Simulation summary

## amorphous SiO₂ with 4.1 OH/nm², reaction O-H* + MoO2Cl2 → O-MoO2Cl* + HCl at a full inhibitor layer of 1,2,4-triazole (bound by triazole + OH* → C2H2N3* + H2O; 3.4 per nm²), 1.45 nm² cell, gas at 10 Pa
transition-state theory on r²SCAN+rVV10 results
remark: not checked against measurements; one patch of a glass that a learned potential made; the slab has a lower form; with estimated vibrations
log₁₀ of the Arrhenius prefactor for the surface reaction starting from the adsorbed state, in s⁻¹, at 400 °C: 13.2
log10 of the forward rate constant from the adsorbed state (s⁻¹) at 400 °C: -5.6

## bare Ru(0001), reaction [C5H14NSi]* + HfCpCl3 → Cl* + [C5H14NSi]Hf(C5H5)Cl2* (HfCpCl3 = trichloro(cyclopentadienyl)hafnium) at a full inhibitor layer of (dimethylamino)trimethylsilane (bound by SiMe3(NMe2) → SiC5H14N* + ½ H2; 1.9 per nm²), 1.57 nm² cell, gas at 10 Pa
transition-state theory on r²SCAN+rVV10 results
remark: not checked against measurements; an unconfirmed saddle; with estimated vibrations
log₁₀ of the Arrhenius prefactor for the surface reaction starting from the adsorbed state, in s⁻¹, at 250 °C: 12.5
log10 of the forward rate constant from the adsorbed state (s⁻¹) at 250 °C: 2.0